Mn3PtNi8 (C2/m)
functional: r²SCAN
net spin moment: 1.34 Bohr magnetons per atom

BaAl2ZrO6 (P4/mmm)
functional: HSE06@PBE
computed direct band gap: 4.061 eV

Hf3Cu (Pm-3m)
functional: MS2
average DOS within approximately ±0.2 eV of the Fermi level: 1.346 states/eV per atom
⟨vF⟩: 2.423 10⁵ m/s

AuGaNCl (R3m)
functional: PET-OMAD-S (machine-learned potential)
atomic volume: 15.2 Å^3/atom